When Ba2CuZnGe2 [P-6m2] is calculated with optB88-vdW, the volume is 28.0 Å3/atom.
We ran r²SCAN on orthorhombic titanium nickel palladium germanide Ti$_3$NiPd$_2$Ge$_3$ [Amm2, orthorhombic] and found that its volume is 14.9 Å3/atom.
When tetragonal manganese gallium silicide MnGaSi [I4/mmm, tetragonal] ((001)-plane biaxial strain: -1%) is calculated with r²SCAN, the softest optical mode frequency at q = 0 (negative if unstable) is 93.36 cm-1.
When rhombohedral Ge$_3$Bi$_2$S$_6$ [R3m, rhombohedral] is calculated with r²SCAN+rVV10 (remark: without LO-TO splitting), the highest optical phonon frequency at Γ is 306 cm-1.
When Co3Pt6Cu2Ni [C2/m] is calculated with MACE-MPA-0 (machine-learned potential), the volume is 13.8 Å3/atom.
We ran HSE on orthorhombic hafnium tungsten titanium carbide HfWTi$_2$C$_4$ [Pmmm, orthorhombic] and found that its N(E) within ~0.2 eV of E$_F$ is 0.250 states/eV per atom.
When trigonal GaSiIO$_6$ [P312, trigonal] is calculated with HSE, the theoretical bandgap is 2.41 eV.
When rhombohedral Mg$_2$Zn$_5$S$_5$Te$_2$ [R3m, rhombohedral] is calculated with HSE, the E$_f$ is -0.99 eV per atom.
When tetragonal strontium ruthenium iron boride SrRuFeB$_2$ [I-4m2, tetragonal] is calculated with SevenNet-l3i5 (machine-learned potential), the volume is 15.3 Å3/atom.
We ran GGA-PBEsol on tetragonal Eu-Rh-Ga compound EuRhGa [P4/nmm, tetragonal] and found that its transverse elastic wave velocity in the polycrystal is 1.847 km/s and its Debye temperature derived from elastic moduli is 222.3 K.
We ran GGA-PBEsol on MgCu2SiS4 [Pmn21] (-1.2% biaxial strain in the (010) plane) and found that its energy difference ΔE with respect to the unstrained lattice is 2.178 meV per atom and its mean in-plane normal stress in the tension-positive convention is -1.584 GPa.
We ran PET-OMat-S (machine-learned potential) on trigonal Sr-Tb-Zn-Ga compound SrTbZn$_2$Ga$_2$ [P-3m1, trigonal] and found that its softest optical mode frequency at q = 0 (negative if unstable) is 72.19 cm-1.
We ran HSE on Nb5W3 [R32] and found that its E$_f$ is 0.16 eV per atom.
When hexagonal BaMgPH [P6$_3$mc, hexagonal] ((0001)-plane biaxial strain: -1%) is calculated with r²SCAN+D3(BJ), the volume is 22.4 Å3/atom.
We ran BEEF-vdW on Hg2Sn2As3Sb [C2] and found that its E$_f$ is 0.08 eV per atom.
We ran HSEsol on orthorhombic yttrium silver silicide YAg$_2$Si$_2$ [Fmmm, orthorhombic] and found that its N(E) within ~0.4 eV of E$_F$ is 0.176 states/eV per atom.
When InGa4P5 [I-4m2] is calculated with evGW@r²SCAN, the theoretical smallest direct gap is 2.247 eV.
We ran r²SCAN on triclinic Ga$_6$AsP$_3$Sb$_2$ [P1, triclinic] and found that its volumetric mass density is 4.939 g cm⁻³, its mean nearest-neighbour distance is 2.415 Å, its length of lattice vector a is 6.990 Å, its b-axis lattice constant is 6.991 Å, its c lattice constant is 6.993 Å and its ⟨d$_{NN}$⟩ (Ga site, 4-fold coordination) is 2.476 Å.
When Ti4AuAsC2 [P-6m2] is calculated with HSE (remark: doubtful: it includes the strain energy of another functional's geometry), the E$_f$ is -0.88 eV per atom.
We ran GFN1-xTB (tight binding) on trigonal SnGe$_8$Si$_3$ [P3m1, trigonal] and found that its K$_0$ is 69 GPa.
When KRb2TeF [P4/mmm] is calculated with LDA, the theoretical smallest direct gap is 1.892 eV.
When trigonal Pb$_2$ZnSe$_2$Te [P-3m1, trigonal] is calculated with HSE, the theoretical bandgap is 0.23 eV.
We ran SevenNet-0 (machine-learned potential) on orthorhombic Zr-Ag-Au-Zn compound Zr$_4$Ag$_3$AuZn$_4$ [Imm2, orthorhombic] and found that its E$_f$ is -0.24 eV per atom.
When tetragonal cobalt platinum palladium silicide Co$_2$PtPdSi$_2$ [P4mm, tetragonal] (+0.75% strain applied along the [110] axis) is calculated with r²SCAN (remark: without LO-TO splitting), the highest optical phonon frequency at Γ is 434 cm-1.